crystal, symmetry, theory, result
MgFeVO₄ (magnesium iron vanadium oxide), P4₁, r2SCAN+U, electric field gradient (EFG) V_zz at vanadium nuclei -7.48 ×10²¹ V/m²; asymmetry parameter η of the V EFG tensor 0.14; magnitude of the V quadrupole coupling constant 9.41 MHz; max. NQR freq. (V) 2.01 MHz
Cs2Tl3InI6, C2/m, r2SCAN+rVV10, electric field gradient (EFG) V_zz at cesium nuclei -1.85 ×10²¹ V/m²; asymmetry parameter η of the Cs EFG tensor 0.75; magnitude of the Cs quadrupole coupling constant 0.154 MHz; max. NQR freq. (Cs) 0.031 MHz; electric field gradient (EFG) V_zz at indium nuclei -1.72 ×10²¹ V/m²; asymmetry parameter η of the In EFG tensor 0.14
RuLaAsF, P4/nmm, r²SCAN, electric field gradient (EFG) V_zz at fluorine nuclei 0.71 ×10²¹ V/m²; asymmetry parameter η of the F EFG tensor 0.00
Y₆PaO₁₂ (yttrium protactinium oxide), R3̄, r²SCAN, electric field gradient (EFG) V_zz at yttrium nuclei -6.37 ×10²¹ V/m²; asymmetry parameter η of the Y EFG tensor 0.63
RbTlZrBr₆ (rubidium thallium zirconium bromide), P3̄1c, r2SCAN+rVV10, electric field gradient (EFG) V_zz at zirconium nuclei 0.121 ×10²¹ V/m²; asymmetry parameter η of the Zr EFG tensor 0.00; magnitude of the Zr quadrupole coupling constant 0.517 MHz; max. NQR freq. (Zr) 0.155 MHz; electric field gradient (EFG) V_zz at bromine nuclei 12.8 ×10²¹ V/m²; asymmetry parameter η of the Br EFG tensor 0.56
Rb4MgAs2, R-3m, r2SCAN+rVV10, electric field gradient (EFG) V_zz at magnesium nuclei -5.61 ×10²¹ V/m²; asymmetry parameter η of the Mg EFG tensor 0.00; magnitude of the Mg quadrupole coupling constant 27.0 MHz; max. NQR freq. (Mg) 8.10 MHz; electric field gradient (EFG) V_zz at arsenic nuclei 3.30 ×10²¹ V/m²; asymmetry parameter η of the As EFG tensor 0.00
intermetallic YHfCu, I4/mmm, r²SCAN, electric field gradient (EFG) V_zz at yttrium nuclei 1.24 ×10²¹ V/m²; asymmetry parameter η of the Y EFG tensor 0.00; electric field gradient (EFG) V_zz at hafnium nuclei -28.8 ×10²¹ V/m²; asymmetry parameter η of the Hf EFG tensor 0.57; magnitude of the Hf quadrupole coupling constant 2346 MHz; max. NQR freq. (Hf) 486 MHz
Cu5AlP, P4/mmm, r²SCAN, electric field gradient (EFG) V_zz at aluminum nuclei -1.48 ×10²¹ V/m²; asymmetry parameter η of the Al EFG tensor 0.00; magnitude of the Al quadrupole coupling constant 5.24 MHz; max. NQR freq. (Al) 1.57 MHz; electric field gradient (EFG) V_zz at phosphorus nuclei 6.01 ×10²¹ V/m²; asymmetry parameter η of the P EFG tensor 0.00
PbRb₄Ge₃Br₁₂, Im3̄m, r2SCAN+rVV10, electric field gradient (EFG) V_zz at rubidium nuclei 0.57 ×10²¹ V/m²; asymmetry parameter η of the Rb EFG tensor 0.00; magnitude of the Rb quadrupole coupling constant 1.84 MHz; max. NQR freq. (Rb) 0.919 MHz; electric field gradient (EFG) V_zz at lead nuclei 0.00 ×10²¹ V/m²; electric field gradient (EFG) V_zz at germanium nuclei -1.97 ×10²¹ V/m²
intermetallic FePd₄Ag₂, R3̄m, r²SCAN, electric field gradient (EFG) V_zz at iron nuclei -0.76 ×10²¹ V/m²; asymmetry parameter η of the Fe EFG tensor 0.00; electric field gradient (EFG) V_zz at silver nuclei -1.53 ×10²¹ V/m²; asymmetry parameter η of the Ag EFG tensor 0.00
Ti₃PdC (titanium palladium carbide), C2/m, r²SCAN, electric field gradient (EFG) V_zz at palladium nuclei -4.89 ×10²¹ V/m²; asymmetry parameter η of the Pd EFG tensor 0.41; magnitude of the Pd quadrupole coupling constant 78.1 MHz; max. NQR freq. (Pd) 22.7 MHz; electric field gradient (EFG) V_zz at carbon nuclei -0.48 ×10²¹ V/m²; asymmetry parameter η of the C EFG tensor 0.86
Fe7Al4Ge6, Im-3m, r²SCAN, electric field gradient (EFG) V_zz at aluminum nuclei 4.13 ×10²¹ V/m²; asymmetry parameter η of the Al EFG tensor 0.00; magnitude of the Al quadrupole coupling constant 14.6 MHz; max. NQR freq. (Al) 4.39 MHz; electric field gradient (EFG) V_zz at germanium nuclei -8.08 ×10²¹ V/m²; asymmetry parameter η of the Ge EFG tensor 0.00
RaBrF, P4/nmm, r2SCAN+rVV10, electric field gradient (EFG) V_zz at fluorine nuclei -0.43 ×10²¹ V/m²; asymmetry parameter η of the F EFG tensor 0.00
Ni₂S₃O₁₂, R3̄, r2SCAN+U, electric field gradient (EFG) V_zz at sulfur nuclei 1.77 ×10²¹ V/m²; asymmetry parameter η of the S EFG tensor 0.20; magnitude of the S quadrupole coupling constant 2.96 MHz; max. NQR freq. (S) 1.49 MHz
NaAg₂I₃ (sodium silver iodide), Cc, r2SCAN+rVV10, electric field gradient (EFG) V_zz at sodium nuclei -0.14 ×10²¹ V/m²; asymmetry parameter η of the Na EFG tensor 0.67; magnitude of the Na quadrupole coupling constant 0.353 MHz; max. NQR freq. (Na) 0.189 MHz
phenacite-type WLi₂O₄, -, r²SCAN, electric field gradient (EFG) V_zz at tungsten nuclei 7.02 ×10²¹ V/m²; asymmetry parameter η of the W EFG tensor 0.62